1. MgScNO (space group Pbcm, #57), 4.5 GPa: PBEsol volume per atom 11.9 Å³ per atom
2. Ca2HfTiO6 (space group I4/m, #87), uniaxial [100] strain of +1.6%: PBEsol+U volume per atom 12.2 Å³ per atom